Relaxed structures from a DFT study of Pd on Ga's site in Ga3AlAs4 (P-43m)

They can include metastable forms and reference structures, such as a clean host or a free molecule. Learned potentials proposed many of the starting structures, and made any amorphous part.

A periodic cell (Al12As48Ga35Pd, charge -3), relaxed in r2SCAN:
96
Lattice="5.6712 11.3425 5.6712 5.6712 5.6712 -11.3425 -5.6712 11.3425 -5.6712" pbc="T T T"
As 1.393 18.447 -15.582
Ga 2.828 11.35 -14.173
Ga 0.002 14.208 -14.185
Ga 2.813 22.656 -14.11
As 1.413 15.637 -12.777
As 4.226 18.431 -12.77
Al 0.005 11.356 -11.357
Ga 2.81 14.188 -11.38
Al -0.064 17.033 -11.374
Ga 2.806 19.923 -11.385
Ga 2.867 8.579 -11.315
Al 5.611 11.311 -11.324
As 1.412 18.435 -9.966
As 4.287 9.9 -9.908
As 7.081 12.725 -9.923
As 1.406 12.783 -9.945
As -1.422 15.592 -9.914
As 4.245 15.59 -9.941
As 7.076 18.422 -9.935
As 4.269 21.277 -9.928
Ga 2.862 11.313 -8.594
Ga 0.039 8.503 -8.515
Pd 5.676 8.498 -8.51
Ga -2.809 11.336 -8.506
Ga -0.006 14.168 -8.529
Ga 5.67 14.16 -8.517
Ga 2.817 17.021 -8.535
Ga 8.514 17.023 -8.498
Ga 5.668 19.864 -8.516
Ga 2.842 22.701 -8.522
Ga 2.861 5.697 -8.436
As 4.284 7.105 -7.114
As 1.462 9.915 -7.102
As 7.055 9.909 -7.116
As 4.255 12.732 -7.106
As -1.383 12.753 -7.106
As 1.416 15.59 -7.102
As 7.092 15.588 -7.088
As 4.253 18.423 -7.101
As 9.922 18.429 -7.065
As 1.413 21.269 -7.104
As 7.07 21.269 -7.104
As 4.252 24.115 -7.093
Ga 2.827 2.842 -5.666
Al -0.003 5.663 -5.655
Ga 2.862 8.421 -5.702
Ga -2.815 8.512 -5.688
Al 0.022 11.312 -5.71
Al 5.725 11.321 -5.702
Al -5.606 11.368 -5.657
Ga -2.858 14.093 -5.652
Ga 2.844 14.157 -5.695
Ga 8.535 14.191 -5.65
Al -0.018 16.987 -5.679
Al 5.691 17.026 -5.668
Ga 2.838 19.847 -5.684
As -1.383 9.913 -4.275
As 4.259 9.913 -4.289
As 1.412 12.748 -4.268
As -1.445 15.593 -4.264
As 4.257 15.593 -4.271
As 9.935 15.637 -4.253
As 1.416 18.41 -4.279
As 7.121 18.426 -4.262
As 4.269 21.261 -4.269
As 1.399 7.08 -4.235
As 7.075 12.779 -4.249
Ga 5.665 8.494 -2.862
Ga 2.837 11.308 -2.86
Ga -2.854 11.365 -2.924
Ga -0.029 14.168 -2.854
Ga 0.001 2.828 -2.81
Ga 2.805 5.646 -2.832
Ga -0.014 8.49 -2.847
Ga 5.663 14.177 -2.819
Ga 2.839 17.003 -2.842
Ga 0.027 19.851 -2.849
As 1.415 4.241 -1.387
As -1.418 7.098 -1.424
As 4.244 7.079 -1.423
As 1.407 9.916 -1.422
As 4.237 12.738 -1.423
As 1.402 15.592 -1.423
As 7.061 15.587 -1.407
As 4.268 18.421 -1.43
As -1.394 18.458 -1.429
As 1.429 21.263 -1.439
Ga 2.814 8.484 0.01
Al -0.022 11.346 -0.024
Al 5.671 11.338 -0.001
Ga 2.829 14.173 -0.001
Al 0.001 17.035 -0.001
As 4.25 9.919 1.409
As 7.09 12.75 1.423
As 4.247 15.588 1.425
As 1.425 18.446 1.41

A periodic cell (Al12As48Ga35Pd, charge -2, atomic moments summing to 0.7 μB), relaxed in r2SCAN with forces of up to 0.12 eV/Å left:
96
Lattice="5.6712 11.3425 5.6712 5.6712 5.6712 -11.3425 -5.6712 11.3425 -5.6712" pbc="T T T"
As 1.372 18.37 -15.605
Ga 0.007 14.185 -14.176
As 1.421 15.599 -12.756
As 4.218 18.416 -12.758
As 4.246 24.083 -12.766
Al 5.615 11.328 -11.351
Ga 2.82 14.161 -11.358
Al 5.648 17.006 -11.356
Ga 2.869 8.561 -11.327
Al -0.02 17.004 -11.338
Ga 2.809 19.886 -11.345
Al 5.67 22.683 -11.34
As 4.282 9.925 -9.938
As 7.074 12.718 -9.924
As 1.403 12.761 -9.927
As -1.42 15.581 -9.909
As 4.25 15.574 -9.928
As 1.423 18.412 -9.924
As 7.076 18.407 -9.923
As 4.268 21.26 -9.915
Ga 2.862 11.313 -8.574
Ga 2.901 5.709 -8.461
Ga 0.031 8.494 -8.509
Pd 5.718 8.515 -8.535
Ga -2.819 11.324 -8.506
Ga 5.667 14.149 -8.507
Ga -0.016 14.157 -8.511
Ga 2.828 16.994 -8.505
Ga 8.512 17.006 -8.498
Ga -0.007 19.831 -8.519
Ga 5.673 19.849 -8.503
Ga 2.842 22.684 -8.503
Ga 8.503 22.684 -8.506
Ga 8.445 11.283 -8.449
As 4.353 7.102 -7.092
As 1.455 9.91 -7.097
As -1.406 12.74 -7.087
As 4.249 12.729 -7.09
As 1.403 15.574 -7.086
As 7.086 15.578 -7.083
As 4.261 18.41 -7.086
As 9.924 18.416 -7.072
As 1.413 21.254 -7.089
As 7.078 21.26 -7.095
As 4.255 24.101 -7.082
As 7.027 9.908 -7.025
Ga 2.832 2.836 -5.664
Al 0.006 5.666 -5.656
Ga -2.82 8.502 -5.684
Ga 2.883 8.45 -5.707
Al 0.018 11.315 -5.695
Ga 2.834 14.155 -5.682
Ga 8.52 14.172 -5.655
Al -0.03 16.973 -5.666
Al 5.69 17.012 -5.656
Ga 2.836 19.835 -5.675
Al 5.675 22.684 -5.677
Al 5.696 11.349 -5.648
Ga -2.882 14.101 -5.641
As 1.426 7.079 -4.253
As -1.392 9.912 -4.272
As 4.253 9.912 -4.262
As 1.413 12.738 -4.253
As 4.258 15.58 -4.258
As 9.937 15.6 -4.257
As 1.411 18.393 -4.272
As 7.126 18.424 -4.256
As 4.268 21.249 -4.261
As 7.085 12.777 -4.22
As -1.456 15.567 -4.244
Ga 0.002 8.497 -2.863
Ga -2.86 11.337 -2.893
Ga 0.001 2.819 -2.816
Ga 2.813 5.643 -2.83
Ga 2.833 11.312 -2.838
Ga -0.024 14.153 -2.834
Ga 5.678 14.191 -2.805
Ga 2.837 16.993 -2.838
Ga 0.001 19.815 -2.849
As 1.421 21.227 -1.452
As 1.408 4.235 -1.392
As -1.416 7.103 -1.443
As 4.246 7.065 -1.417
As 1.406 9.905 -1.411
As 4.249 12.744 -1.414
As 1.409 15.578 -1.414
As 7.099 15.613 -1.405
As 4.265 18.412 -1.423
Ga 2.819 8.475 0.008
Al 5.668 11.328 0.003
Ga 2.83 14.162 0.011
Al 0.039 22.657 -0.02
As 4.25 9.904 1.414
As 7.089 12.741 1.421
As 4.256 15.582 1.424
As 1.422 18.43 1.409

A periodic cell (Al12As48Ga35Pd, atomic moments summing to 0.7 μB), relaxed in r2SCAN:
96
Lattice="5.6712 11.3425 5.6712 5.6712 5.6712 -11.3425 -5.6712 11.3425 -5.6712" pbc="T T T"
As 1.368 18.457 -15.615
Ga 0.004 14.185 -14.179
Ga 2.797 17.046 -14.193
As 1.417 15.603 -12.756
As 4.235 18.433 -12.757
As 4.227 24.082 -12.764
Ga 2.857 8.526 -11.363
Al 0.002 11.348 -11.345
Ga 2.836 14.181 -11.345
Al 0.015 16.983 -11.292
Al 5.657 17.016 -11.342
Ga 2.812 19.842 -11.328
Al 5.661 22.683 -11.349
As 4.299 9.958 -9.996
As 1.422 12.758 -9.926
As 7.073 12.751 -9.93
As -1.419 15.573 -9.906
As 4.253 15.593 -9.918
As 1.423 18.416 -9.892
As 4.248 21.27 -9.923
Ga 2.893 5.717 -8.498
Ga 0.012 8.511 -8.507
Pd 5.613 8.512 -8.512
Ga 2.871 11.329 -8.534
Ga 8.451 11.302 -8.503
Ga -0.002 14.164 -8.493
Ga 5.672 14.173 -8.501
Ga 2.844 17.003 -8.481
Ga 5.668 19.846 -8.507
Ga 2.833 22.688 -8.5
As 1.44 9.928 -7.097
As 7.026 9.888 -7.056
As -1.42 12.744 -7.085
As 4.255 12.755 -7.083
As 1.41 15.587 -7.075
As 7.088 15.597 -7.083
As 4.264 18.428 -7.071
As 1.416 21.267 -7.081
As 7.084 21.278 -7.101
As 4.257 24.106 -7.089
As 4.319 7.086 -7.009
Ga 2.836 2.837 -5.672
Al 0.007 5.686 -5.674
Ga 2.849 8.512 -5.661
Al 0.013 11.343 -5.679
Ga -2.861 14.175 -5.686
Ga 2.836 14.175 -5.665
Ga 8.507 14.18 -5.666
Al -0.017 16.999 -5.664
Al 5.691 17.021 -5.655
Ga 2.833 19.848 -5.666
Al 5.656 11.347 -5.646
As 1.416 7.096 -4.252
As -1.432 9.951 -4.272
As -1.443 15.584 -4.252
As 4.263 15.6 -4.253
As 9.935 15.606 -4.258
As 1.41 18.417 -4.259
As 7.119 18.449 -4.252
As 4.261 21.268 -4.258
As 4.248 9.93 -4.231
As 1.415 12.757 -4.246
As 7.087 12.768 -4.243
Ga -0.006 8.541 -2.855
Ga 2.837 5.674 -2.839
Ga 5.668 8.504 -2.824
Ga 2.831 11.35 -2.818
Ga -0.013 14.176 -2.835
Ga 5.683 14.2 -2.822
Ga 2.835 17.013 -2.837
Ga -0.016 19.828 -2.845
Ga 2.836 22.68 -2.842
As -1.424 7.123 -1.453
As 1.413 4.263 -1.433
As 4.249 7.081 -1.409
As 1.409 9.927 -1.406
As 4.26 12.77 -1.41
As 1.41 15.597 -1.42
As 7.115 15.628 -1.413
As 4.257 18.433 -1.423
As 1.409 21.257 -1.433
Al -0.006 5.708 -0.056
Ga 2.829 8.498 0.006
Al 5.669 11.342 0
Ga 2.834 14.187 0
Ga 2.834 19.854 -0.011
As 4.251 9.921 1.412
As 1.411 12.76 1.411
As 7.087 12.757 1.412
As 4.258 15.607 1.408
As 1.409 18.435 1.403
Ga 2.828 11.338 2.826
Ga 5.673 14.183 2.822
Ga 2.834 17.025 2.822
As 4.251 12.76 4.232
Al 5.666 11.343 5.646

A periodic cell (Al6As24Ga17Pd, atomic moments summing to 0.6 μB), relaxed in r2SCAN:
48
Lattice="-5.6712 -5.6712 5.6712 -5.6712 5.6712 5.6712 -5.6712 0 -11.3425" pbc="T T T"
Ga -8.426 -0.002 -8.501
As -7.012 1.313 -6.943
Ga -8.578 -2.863 -5.661
Al -5.67 -0.114 -5.552
Ga -8.469 2.807 -5.647
As -9.936 1.413 -4.254
As -10.031 -4.227 -4.22
As -7.143 -1.497 -4.205
As -4.27 1.387 -4.215
Ga -14.13 -0.021 -2.874
Pd -11.595 -2.855 -2.839
Ga -8.583 -0.064 -2.835
Ga -2.826 -0.026 -2.829
Ga -11.361 2.816 -2.824
Ga -5.7 2.818 -2.817
As -7.127 -4.277 -1.4
As -10.072 -1.48 -1.437
As -15.539 -1.444 -1.439
As -4.268 -1.433 -1.42
As -12.797 1.417 -1.407
As -7.12 1.363 -1.415
As -9.946 4.221 -1.388
Ga -8.584 -2.863 -0.016
Al -11.406 -0.006 0.016
Al -5.66 -0.007 0.008
Ga -8.51 2.798 -0.004
As -7.115 -1.434 1.386
As -9.947 1.395 1.411
As -4.2 1.415 1.41
As -7.088 4.24 1.394
As -12.798 -1.405 1.459
Ga -5.665 -2.848 2.799
Ga -8.516 -0.015 2.814
Ga -5.641 2.845 2.79
Ga -14.263 0.013 2.855
Ga -11.369 2.788 2.866
As -7.063 -4.276 4.228
As -9.93 -1.425 4.247
As -4.254 -1.416 4.216
As -7.096 1.454 4.181
Ga -8.451 -2.835 5.649
Al -5.639 0.088 5.557
Al -5.649 5.641 5.641
Al -11.355 -0.014 5.66
Ga -8.509 2.824 5.652
As -6.989 -1.317 6.961
As -9.919 1.395 7.06
As -7.069 4.232 7.062

A periodic cell (Al6As24Ga17Pd, charge +2, net moment 1 μB), relaxed in HSE06:
48
Lattice="-5.6712 -5.6712 5.6712 -5.6712 5.6712 5.6712 -5.6712 0 -11.3425" pbc="T T T"
As -7.083 -1.409 -9.925
As -7.175 1.486 -7.051
As -9.95 4.282 -7.054
Ga -8.431 -2.782 -5.742
Al -11.294 -0.026 -5.657
Al -5.614 0.048 -5.702
Ga -8.566 2.892 -5.608
As -9.828 -4.186 -4.291
As -7.048 -1.392 -4.299
As -12.746 -1.471 -4.199
As -9.938 1.41 -4.237
Ga -8.477 -0.006 -2.899
Pd -11.335 -2.935 -2.836
Ga -14.19 -0.002 -2.785
Ga -2.825 -0.024 -2.842
Ga -5.659 2.824 -2.821
Ga -11.334 2.856 -2.84
As -9.931 -1.467 -1.47
As -4.242 -1.43 -1.423
As -12.731 1.416 -1.44
As -7.101 1.396 -1.427
As -9.915 4.263 -1.423
Ga -8.477 -2.903 -0.005
Al -11.377 -0.022 -0.019
Al -5.673 -0.018 -0.021
Ga -8.497 2.829 -0.009
As -9.909 -4.249 1.43
As -12.754 -1.41 1.435
As -7.099 -1.417 1.393
As -9.909 1.382 1.382
As -4.286 1.412 1.412
As -7.076 4.238 1.418
Ga -5.664 -2.844 2.809
Ga -8.498 -0.012 2.83
Ga -2.839 0.015 2.788
Ga -11.313 2.832 2.804
Ga -14.154 0.013 2.876
Ga -5.678 2.829 2.858
As -7.082 -4.248 4.233
As -4.244 -1.411 4.234
As -12.707 1.412 4.247
As -9.902 -1.419 4.266
As -7.082 1.379 4.281
Al -5.71 -5.625 5.694
Ga -8.517 -2.9 5.662
Al -11.324 -0.017 5.684
Ga -8.497 2.827 5.669
As -9.898 1.4 7.089

A periodic cell (Al6As24Ga17Pd, charge +1, net moment 2 μB), relaxed in HSE06:
48
Lattice="-5.6712 -5.6712 5.6712 -5.6712 5.6712 5.6712 -5.6712 0 -11.3425" pbc="T T T"
As -7.081 -1.395 -9.916
As -9.893 -1.405 -7.097
As -7.133 1.493 -7.054
Ga -8.44 -2.812 -5.725
Al -11.325 -0.034 -5.666
Al -5.634 0.049 -5.684
Ga -8.571 2.861 -5.62
As -9.885 -4.173 -4.279
As -7.057 -1.403 -4.284
As -9.948 1.388 -4.229
Ga -8.5 -0.038 -2.861
Pd -11.344 -2.831 -2.83
Ga -14.18 -0.037 -2.815
Ga -2.831 -0.021 -2.837
Ga -11.34 2.849 -2.835
Ga -5.696 2.83 -2.84
As -9.887 -1.488 -1.381
As -4.245 -1.425 -1.412
As -12.734 1.391 -1.442
As -7.108 1.397 -1.426
As -9.927 4.276 -1.426
Al -11.357 -0.032 -0.004
Al -5.678 -0.01 -0.007
Ga -8.507 2.84 -0.017
Ga -8.447 -2.871 0.051
As -9.912 -4.244 1.439
As -12.789 -1.404 1.43
As -7.068 -1.413 1.438
As -9.913 1.402 1.392
As -4.283 1.422 1.411
As -7.088 4.243 1.412
Ga -5.64 -2.841 2.835
Ga -8.504 0.001 2.834
Ga -2.826 0.043 2.81
Ga -11.32 2.832 2.822
Ga -14.182 0.044 2.861
Ga -5.689 2.833 2.852
As -7.095 -4.242 4.232
As -9.941 -1.413 4.232
As -12.727 1.423 4.263
As -7.093 1.4 4.279
As -4.284 4.271 4.285
Ga -8.562 -2.873 5.619
Al -5.704 -5.62 5.685
Al -11.331 -0.01 5.678
Ga -8.498 2.84 5.685
As -7.128 -1.491 7.058
As -9.9 1.399 7.093

A periodic cell (Al6As24Ga17Pd, net moment 1 μB), relaxed in HSE06:
48
Lattice="-5.6712 -5.6712 5.6712 -5.6712 5.6712 5.6712 -5.6712 0 -11.3425" pbc="T T T"
As -7.075 -1.353 -9.911
Ga -8.493 0.084 -8.488
As -9.895 -1.398 -7.103
As -7.218 1.564 -6.971
Ga -8.376 -2.805 -5.79
Al -5.682 0.089 -5.696
Al -11.328 -5.582 -5.647
Al -11.34 -0.07 -5.632
Ga -8.633 2.873 -5.555
As -9.791 -4.111 -4.37
As -7.052 -1.393 -4.287
As -12.726 -1.556 -4.215
As -9.981 1.38 -4.198
Pd -11.339 -3.095 -2.836
Ga -14.144 -0.071 -2.835
Ga -8.538 -0.074 -2.84
Ga -2.833 -0.009 -2.835
Ga -5.692 2.833 -2.838
Ga -11.341 2.869 -2.836
As -9.959 -1.554 -1.451
As -12.697 1.379 -1.474
As -4.249 -1.423 -1.408
As -7.123 1.394 -1.439
As -9.935 4.318 -1.431
Ga -8.487 -2.848 0.019
Al -11.34 -0.069 -0.035
Al -5.683 0.004 -0.007
Ga -8.523 2.851 -0.028
As -9.917 -4.247 1.431
As -12.786 -1.398 1.437
As -7.077 -1.413 1.423
As -9.928 1.394 1.38
As -4.273 1.425 1.406
As -7.089 4.246 1.412
Ga -5.645 -2.836 2.838
Ga -8.505 0.007 2.835
Ga -14.185 0.083 2.819
Ga -11.329 2.836 2.818
Ga -5.68 2.833 2.854
As -7.09 -4.245 4.241
As -9.934 -1.413 4.249
As -12.736 1.428 4.266
As -7.08 1.391 4.292
As -4.289 4.281 4.284
Ga -8.523 -2.848 5.652
Al -11.329 0.004 5.68
Ga -8.486 2.851 5.697
As -9.888 1.396 7.108

A periodic cell (Al6As24Ga17Pd, charge -1, net moment 2 μB), relaxed in HSE06:
48
Lattice="-5.6712 -5.6712 5.6712 -5.6712 5.6712 5.6712 -5.6712 0 -11.3425" pbc="T T T"
As -7.079 -1.379 -9.911
Ga -8.511 0.022 -8.466
As -9.926 -1.428 -7.079
As -9.931 4.258 -7.078
As -7.172 1.457 -7.024
Al -11.311 -5.633 -5.657
Ga -8.45 -2.856 -5.716
Al -5.699 0.038 -5.684
Al -11.346 -0.03 -5.639
Ga -8.559 2.817 -5.627
As -9.837 -4.216 -4.316
As -7.079 -1.415 -4.265
As -12.728 -1.461 -4.21
As -9.95 1.407 -4.219
Pd -11.341 -2.991 -2.838
Ga -5.676 -2.832 -2.839
Ga -14.161 -0.028 -2.849
Ga -8.521 -0.032 -2.825
Ga -2.832 0.006 -2.836
Ga -11.341 2.846 -2.836
As -9.956 -1.462 -1.46
As -12.728 1.407 -1.452
As -4.251 -1.415 -1.414
As -7.093 1.422 -1.43
As -9.932 4.291 -1.43
Ga -8.516 -2.82 -0.024
Al -11.335 -0.03 -0.03
Al -5.675 0.011 -0.001
Ga -8.518 2.853 -0.019
As -9.915 -4.251 1.41
As -12.755 -1.428 1.411
As -7.092 -1.41 1.415
As -9.93 1.417 1.402
As -4.255 1.415 1.416
As -7.086 4.254 1.416
Ga -11.332 -2.833 2.827
Ga -5.676 -2.831 2.845
Ga -14.17 0.021 2.796
Ga -8.505 0.016 2.836
Ga -5.66 2.838 2.839
As -7.092 -4.249 4.261
As -9.919 -1.409 4.258
As -12.753 1.415 4.255
As -7.079 1.416 4.27
Ga -8.493 -2.819 5.693
Al -11.336 0.012 5.674
Ga -8.492 2.853 5.689
As -9.917 1.424 7.1

A periodic cell (Al6As24Ga17Pd, charge -2, net moment 1 μB), relaxed in HSE06:
48
Lattice="-5.6712 -5.6712 5.6712 -5.6712 5.6712 5.6712 -5.6712 0 -11.3425" pbc="T T T"
As -7.076 -1.374 -9.918
Ga -8.481 0.05 -8.446
As -9.901 -1.418 -7.071
As -7.107 1.498 -7.065
Al -11.288 -5.628 -5.657
Ga -8.459 -2.889 -5.702
Al -5.727 0.044 -5.692
Ga -8.554 2.781 -5.652
As -9.906 -4.172 -4.288
As -7.08 -1.424 -4.258
As -9.963 1.375 -4.224
Pd -11.341 -2.83 -2.84
Ga -5.679 -2.829 -2.823
Ga -8.538 -0.062 -2.793
Ga -2.836 0.003 -2.84
Ga -11.342 2.835 -2.84
As -12.72 1.377 -1.458
As -7.104 -4.251 -1.413
As -9.897 -1.495 -1.382
As -4.255 -1.405 -1.399
As -7.091 1.427 -1.438
As -9.94 4.3 -1.432
Ga -8.476 -2.797 0.035
Al -11.301 -0.053 -0.033
Al -5.679 0.025 0.01
Ga -8.526 2.853 -0.03
As -9.918 -4.261 1.404
As -12.784 -1.419 1.391
As -9.943 1.433 1.406
As -4.241 1.42 1.406
As -7.088 4.266 1.392
As -7.055 -1.398 1.462
Ga -11.363 -2.829 2.789
Ga -8.509 0.035 2.834
Ga -14.204 0.051 2.765
Ga -5.663 2.845 2.816
Ga -5.653 -2.827 2.873
As -9.963 -1.402 4.204
As -7.094 -4.261 4.259
As -7.068 1.433 4.256
As -4.261 4.25 4.25
Ga -8.538 -2.8 5.627
Al -5.713 -0.055 5.697
Al -11.336 0.026 5.655
Ga -8.489 2.851 5.691
As -7.115 -1.499 7.046
As -9.923 1.427 7.104
Ga -8.473 -0.062 8.453

A periodic cell (Al6As24Ga17Pd, charge -3), relaxed in HSE06:
48
Lattice="-5.6712 -5.6712 5.6712 -5.6712 5.6712 5.6712 -5.6712 0 -11.3425" pbc="T T T"
As -7.087 -1.403 -9.925
Ga -8.499 -0.013 -8.421
As -9.948 -1.456 -7.05
As -7.056 1.41 -7.124
Al -5.764 -0.016 -5.683
Ga -8.491 2.73 -5.724
Ga -8.541 -2.938 -5.639
As -9.946 1.392 -4.252
As -4.259 1.393 -4.296
As -9.974 -4.264 -4.241
As -7.125 -1.453 -4.233
As -12.739 -1.44 -4.25
Pd -11.349 -2.847 -2.849
Ga -5.714 -2.841 -2.807
Ga -8.55 -0.033 -2.781
Ga -2.847 0.009 -2.844
Ga -11.352 2.803 -2.844
As -7.144 -4.275 -1.423
As -9.966 -1.44 -1.441
As -4.268 -1.411 -1.408
As -12.759 1.392 -1.439
As -7.074 1.437 -1.432
As -9.949 4.272 -1.433
Ga -8.547 -2.768 -0.034
Al -16.944 -0.019 -0.004
Al -11.303 -0.025 -0.037
Al -5.679 0.02 0.013
Ga -8.535 2.842 -0.028
As -12.756 -1.457 1.359
As -7.089 -1.412 1.438
As -9.957 1.443 1.428
As -4.22 1.399 1.406
As -7.098 4.26 1.389
Ga -14.206 -0.015 2.73
Ga -11.34 -2.837 2.784
Ga -8.518 0.03 2.83
Ga -5.651 2.834 2.79
Ga -5.696 -2.835 2.869
As -9.95 -1.413 4.219
As -7.075 1.447 4.227
As -4.236 4.218 4.217
As -7.102 -4.278 4.278
Al -11.357 0.02 5.643
Ga -8.486 -2.769 5.685
Al -5.73 -0.026 5.69
Ga -8.502 2.842 5.679
As -9.961 1.438 7.087
Ga -8.484 -0.033 8.432

A periodic cell (Al6As24Ga17Pd, charge -2, net moment 1 μB), relaxed in HSE06:
48
Lattice="-5.6712 -5.6712 5.6712 -5.6712 5.6712 5.6712 -5.6712 0 -11.3425" pbc="T T T"
Ga -8.518 0.012 -8.462
As -9.926 -1.442 -7.074
As -7.146 1.469 -7.106
Ga -8.483 -2.897 -5.695
Al -5.735 0.037 -5.719
Ga -8.551 2.779 -5.672
Al -11.373 -0.072 -5.625
As -9.935 -4.225 -4.329
As -7.097 -1.415 -4.271
As -4.266 1.407 -4.278
As -9.951 1.379 -4.229
Ga -2.855 -0.005 -2.851
Pd -11.316 -2.883 -2.819
Ga -5.7 -2.826 -2.835
Ga -8.53 -0.043 -2.789
Ga -11.353 2.818 -2.848
As -7.122 -4.254 -1.428
As -9.915 -1.437 -1.388
As -4.273 -1.417 -1.411
As -12.733 1.38 -1.45
As -7.086 1.435 -1.438
As -9.945 4.278 -1.443
Ga -8.511 -2.794 0.005
Al -16.985 0.001 -0.012
Al -11.305 -0.032 -0.018
Al -5.691 0.011 0.001
Ga -8.529 2.85 -0.027
As -12.781 -1.43 1.385
As -7.072 -1.414 1.445
As -1.424 -1.4 1.42
As -9.947 1.439 1.418
As -4.265 1.405 1.405
As -7.093 4.251 1.402
Ga -11.355 -2.826 2.797
Ga -14.219 0.033 2.75
Ga -8.518 0.019 2.83
Ga -5.68 2.815 2.825
Ga -5.671 -2.846 2.855
As -7.105 -4.275 4.244
As -9.95 -1.41 4.228
As -4.271 4.232 4.232
As -7.084 1.397 4.273
Ga -8.526 -2.824 5.65
Al -11.36 0.015 5.649
Ga -8.507 2.838 5.682
As -7.091 -1.536 7.093
As -9.928 1.401 7.092
Ga -8.474 -0.069 8.462

A periodic cell (Al6As24Ga17Pd, charge +3), relaxed in HSE06:
48
Lattice="-5.6712 -5.6712 5.6712 -5.6712 5.6712 5.6712 -5.6712 0 -11.3425" pbc="T T T"
As -7.131 1.432 -7.093
As -9.958 4.286 -7.05
Ga -8.492 -2.759 -5.701
Al -11.301 0.011 -5.678
Al -5.598 0.024 -5.679
Ga -8.539 2.906 -5.64
As -7.075 -1.388 -4.282
As -9.932 1.424 -4.255
As -9.93 -4.208 -4.226
As -12.775 -1.446 -4.234
Ga -8.476 0.03 -2.9
Pd -11.363 -2.831 -2.815
Ga -14.217 0.022 -2.771
Ga -2.843 -0.022 -2.837
Ga -11.352 2.85 -2.833
Ga -5.678 2.831 -2.812
As -9.919 -1.44 -1.435
As -4.259 -1.423 -1.422
As -12.776 1.429 -1.409
As -7.108 1.406 -1.41
As -9.928 4.239 -1.41
Ga -8.476 -2.907 0.021
Al -11.404 0.009 0.005
Al -5.684 -0.019 -0.017
Al -0.095 0.026 0.014
Ga -8.505 2.823 0.009
As -9.926 -4.24 1.443
As -12.772 -1.396 1.442
As -7.106 -1.409 1.402
As -9.916 1.386 1.398
As -4.307 1.424 1.422
As -7.098 4.244 1.423
Ga -5.677 -2.847 2.805
Ga -8.513 -0.016 2.835
Ga -2.858 -0.004 2.757
Ga -11.325 2.832 2.81
Ga -14.181 0.003 2.915
Ga -5.703 2.838 2.861
As -7.103 -4.236 4.231
As -4.27 -1.404 4.238
As -12.722 1.422 4.25
As -9.927 -1.407 4.264
As -7.107 1.388 4.272
Ga -8.552 -2.903 5.647
Al -11.349 -0.02 5.69
Ga -8.524 2.821 5.657
As -9.918 1.401 7.077
As -7.106 4.237 7.086

A periodic cell (Al6As24Ga17Pd, charge -1), relaxed in HSE06:
48
Lattice="-5.6712 -5.6712 5.6712 -5.6712 5.6712 5.6712 -5.6712 0 -11.3425" pbc="T T T"
As -7.07 -1.354 -9.901
Ga -8.473 0.105 -8.468
As -9.863 -1.397 -7.088
As -7.15 1.588 -7.016
Ga -8.388 -2.849 -5.756
Al -5.689 0.096 -5.704
Al -11.32 -5.574 -5.637
Al -11.367 -0.1 -5.632
Ga -8.621 2.824 -5.589
As -9.857 -4.084 -4.325
As -7.048 -1.396 -4.288
As -9.979 1.345 -4.197
Ga -14.137 -0.112 -2.874
Ga -5.725 2.836 -2.87
Pd -11.339 -2.872 -2.835
Ga -8.546 -0.113 -2.803
Ga -2.834 -0.015 -2.836
Ga -11.341 2.842 -2.835
As -12.702 1.344 -1.476
As -9.876 -1.591 -1.35
As -4.248 -1.422 -1.398
As -7.124 1.394 -1.442
As -9.939 4.317 -1.443
Al -11.313 -0.096 -0.037
Al -5.687 0.008 0.002
Ga -8.529 2.853 -0.036
Ga -8.423 -2.841 0.085
As -9.913 -4.248 1.435
As -12.818 -1.398 1.416
As -9.935 1.403 1.381
As -4.272 1.423 1.403
As -7.09 4.247 1.402
As -7.037 -1.406 1.476
Ga -8.505 0.024 2.837
Ga -14.205 0.106 2.798
Ga -11.329 2.84 2.823
Ga -5.678 2.838 2.849
Ga -5.616 -2.834 2.869
As -7.097 -4.249 4.237
As -9.975 -1.407 4.196
As -12.734 1.425 4.269
As -7.07 1.402 4.291
As -4.291 4.277 4.288
Ga -8.587 -2.841 5.586
Al -11.324 0.007 5.672
Ga -8.479 2.852 5.705
As -7.135 -1.595 7.026
As -9.887 1.397 7.113

A periodic cell (Al6As24Ga17Pd, net moment 3 μB), relaxed in HSE06:
48
Lattice="-5.6712 -5.6712 5.6712 -5.6712 5.6712 5.6712 -5.6712 0 -11.3425" pbc="T T T"
As -9.929 -1.425 -7.082
As -7.102 1.4 -7.077
Ga -8.502 -2.838 -5.67
Al -11.335 0 -5.669
Al -5.659 -0.002 -5.672
Ga -8.51 2.831 -5.672
As -9.917 -4.261 -4.256
As -7.086 -1.417 -4.255
As -9.927 1.417 -4.249
Pd -11.345 -2.843 -2.828
Ga -5.671 -2.836 -2.833
Ga -14.177 0.004 -2.832
Ga -8.499 0.005 -2.842
Ga -2.834 -0.001 -2.836
Ga -11.341 2.839 -2.834
As -15.594 -1.414 -1.414
As -9.914 -1.412 -1.415
As -4.253 -1.416 -1.417
As -12.755 1.419 -1.418
As -7.08 1.422 -1.42
As -9.917 4.255 -1.418
Ga -8.5 -2.834 -0.001
Al -11.346 -0.001 -0.002
Al -5.67 0.001 -0.001
Al -0.009 0 0.003
Ga -8.501 2.836 -0.004
As -9.917 -4.254 1.414
As -12.754 -1.424 1.412
As -7.086 -1.41 1.421
As -1.421 -1.418 1.42
As -9.922 1.42 1.414
As -4.253 1.415 1.414
As -7.085 4.254 1.418
Ga -11.331 -2.835 2.83
Ga -5.675 -2.838 2.839
Ga -14.172 -0.001 2.833
Ga -8.504 0.007 2.835
Ga -2.838 -0.005 2.837
Ga -5.665 2.836 2.833
As -9.923 -1.408 4.25
As -7.091 -4.254 4.256
As -12.754 1.415 4.257
As -7.085 1.42 4.255
Ga -8.508 -2.833 5.669
Al -11.341 0 5.673
Ga -8.507 2.836 5.671
As -7.093 -1.414 7.086
As -9.926 1.421 7.089
